DFT-LDA run on tetragonal ZrO₂ finished: calculated smallest direct gap = 4.056 eV; vs measured: ZrO2 (tetragonal, P42/nmc): smallest direct gap = 5.87 eV (film, nanostructure, 5 nm layers in Al2O3 nanolaminate, Al2O3 absorption subtracted, optical transmission and reflection)